{"formula": "AlN(10-10), with one NH2 on each top Al and one H on each top N", "case": "band of the umbrella of CH3 bonded to C (mixed with the wag of CH2 bonded to C and N; 4 modes per cell) at the reacting site after the step N-H* + Hf(NEtMe)4 → N-Hf(NEtMe)3* + HNEtMe, 0.9 nm² cell", "xc": "r²SCAN+rVV10", "remark": "not checked against measurements; noisy force constants; the product may have lower forms", "integrated IR absorption intensity per cell, polarised along the surface normal [km/mol]": 1.3}
{"formula": "hydroxylated (010) surface of β-Ga2O3 with terminal and bridging OH densities of 5.8 and 5.8 nm⁻² respectively", "case": "band of the bend of OH bonded to two Ga (the 3rd highest in wavenumber of 6 such; 2 modes per cell), cell area 1.4 nm²", "xc": "r²SCAN+rVV10", "remark": "not checked against measurements; noisy force constants", "integrated IR absorption intensity per cell, polarised along the surface normal [km/mol]": 27}
{"formula": "pristine Ru(0001)", "case": "band of the C-C stretch of CH bonded to two C and Ru (the 2nd highest in wavenumber of 4 such; one mode per cell) at the reacting site after the step aniline → NHPh* + H* (aniline dissociates at a bond to H), cell area 1.0 nm²", "xc": "r²SCAN+rVV10", "remark": "not checked against measurements; the product may have lower forms", "integrated IR absorption intensity per cell, polarised along the surface normal [km/mol]": 0.3}
{"formula": "hydroxyl-terminated monoclinic HfO2(-111) with 2.3 terminal and 2.3 bridged OH per nm²", "case": "band of the C-C stretch of CH3 bonded to C (mixed with the skeletal bend at Zn bonded to C and two O; one mode per cell) at the reacting site after the step O-H* + ZnEt2 → O-ZnEt* + C2H6, cell area 1.3 nm²", "xc": "rev-vdW-DF2", "remark": "not checked against measurements; the product may have lower forms", "integrated IR absorption intensity per cell, polarised along the surface normal [km/mol]": 0.0}
{"formula": "α-cristobalite SiO2(101) with 4.9 single silanols per nm²", "case": "band of the bend of OH bonded to Hf and Si (mixed with the bend of OH bonded to Si; motion of the slab's own bonds; the higher in wavenumber of 2 such; 2 modes per cell) at the reacting site before the step Hf-O-H* + HfCl4 → Hf-O-HfCl3* + HCl (earlier: HfCl4 binds at O-H and loses Cl as HCl, then H2O replaces the grafted group's Cl with OH, releasing HCl (three times)), 1.6 nm² cell", "xc": "DFT-PBEsol", "remark": "not checked against measurements; rough, from few k-points", "in-plane IR intensity per cell (x + y) [km/mol]": 440}
{"formula": "β-Si3N4(0001) with 6.0 NH2 and 6.0 NH per nm²", "case": "band of the scissor of NH2 bonded to Si (one mode per cell) at the reacting site before the step N-MoCl4* + NH3 → N-MoCl3(NH2)* + HCl (earlier: MoCl5 binds at N-H and loses Cl as HCl; one surface proton had also moved), 1.5 nm² cell", "xc": "DFT-PBEsol", "remark": "not checked against measurements", "integrated IR absorption intensity per cell, polarised along the surface normal [km/mol]": 18}
{"formula": "otherwise hydrogen-terminated Si(110) surface", "case": "band of the Si-H stretch of SiH bonded to Ge and two Si (one mode per cell) at the reacting site after the step SiH2Cl* → SiH* + HCl(g) (at two bonded surface atoms (Ge-SiH2Cl and Ge-H)), cell area 1.3 nm²", "xc": "r²SCAN+rVV10", "remark": "not checked against measurements; this method's intensities are noisy on Si and Ge, and weak ones by twofold or more; the product may have lower forms", "integrated IR absorption intensity per cell, polarised along the surface normal [km/mol]": 8.8}
{"formula": "Ge(100)-(2×1):H with one H bonded to each Ge of every dimer", "case": "band of the skeletal bend at N bonded to two C and Hf (mixed with the torsion of CH3 bonded to C; skeletal bend at Hf bonded to Ge and three N; the 3rd highest in wavenumber of 3 such; one mode per cell) at the reacting site after the step Ge-H* + Hf(NEtMe)4 → Ge-Hf(NEtMe)3* + HNEtMe, cell area 1.3 nm²", "xc": "r²SCAN+rVV10", "remark": "not checked against measurements; this method's intensities are noisy on Si and Ge, and weak ones by twofold or more; the product may have lower forms", "integrated IR absorption intensity per cell, polarised along the surface normal [km/mol]": 1.6}